DFT results

Cr3RbO8 in C2/m / r²SCAN / cell volume per atom: 15.6 Å3/atom